{"compound": "(110) orthorhombic GaMg₂AgSe₄ surface", "space_group": "Pmn2₁, orthorhombic", "method": "DD-RSH-CAM, as a correction to r²SCAN", "remark": "about 0.3 eV less on a face of like energy", "DD-RSH-CAM ionization energy (IE) of the lowest-energy facet [eV]": 6.90, "electron affinity χ calculated with DD-RSH-CAM [eV]": 3.63}